When the gas-phase reaction SiH3(NEtMe) → SiH4 + MeN=CHMe is calculated with transition-state theory on PBE0-D3(BJ) (remark: not checked against measurements), the log10(k∞/s⁻¹) at 200 °C is -18.9, the log10(k∞/s⁻¹) at 300 °C is -13.2 and the log10(k∞/s⁻¹) at 400 °C is -9.3.
When the gas-phase reaction InMe2(NHiPr) → InHMe2 + HN=CMe2 is calculated with transition-state theory on r2SCAN-D4//PBE0-D3(BJ) (remark: not checked against measurements), the log10(k∞/s⁻¹) at 200 °C is 1.2, the log10(k∞/s⁻¹) at 300 °C is 3.3 and the log10(k∞/s⁻¹) at 400 °C is 4.8.
We ran transition-state theory on PBE0-D3(BJ) on the gas-phase reaction B(iPr)Cl2 → BHCl2 + propene (remark: not checked against measurements) and found that its log10(k∞/s⁻¹) at 200 °C is -5.7, its log10(k∞/s⁻¹) at 300 °C is -2.5 and its log10(k∞/s⁻¹) at 400 °C is -0.3.
We ran transition-state theory on PBE0-D3(BJ) on the gas-phase reaction Pb(OiPr)2 → Pb(OH)(OiPr) + propene (remark: not checked against measurements) and found that its log10(k∞/s⁻¹) at 200 °C is -13.8, its log10(k∞/s⁻¹) at 300 °C is -9.0 and its log10(k∞/s⁻¹) at 400 °C is -5.7.
We ran transition-state theory on CCSD(T)//PBE0-D3(BJ) on the gas-phase reaction GeH3(NEt2) → GeH4 + EtN=CHMe (remark: not checked against measurements) and found that its log10(k∞/s⁻¹) at 200 °C is -21.7, its log10(k∞/s⁻¹) at 300 °C is -15.5 and its log10(k∞/s⁻¹) at 400 °C is -11.2.
We ran transition-state theory on PBE0-D3(BJ) on the gas-phase reaction SiF3(NHiPr) → SiF3(NH2) + propene (remark: not checked against measurements) and found that its log10(k∞/s⁻¹) at 200 °C is -18.8, its log10(k∞/s⁻¹) at 300 °C is -13.2 and its log10(k∞/s⁻¹) at 400 °C is -9.2.
When the gas-phase reaction SiH3(nBu) → SiH2 + butane is calculated with transition-state theory on ωB97M(2)//PBE0-D3(BJ) (remark: not checked against measurements), the log10(k∞/s⁻¹) at 200 °C is -19.4, the log10(k∞/s⁻¹) at 300 °C is -13.6 and the log10(k∞/s⁻¹) at 400 °C is -9.5.
We ran transition-state theory on r2SCAN-D4//PBE0-D3(BJ) on the gas-phase reaction AsH2(SMe) → AsH + MeSH (remark: not checked against measurements; the products need a change of spin) and found that its log10(k∞/s⁻¹) at 200 °C is -5.7, its log10(k∞/s⁻¹) at 300 °C is -2.3 and its log10(k∞/s⁻¹) at 400 °C is 0.1.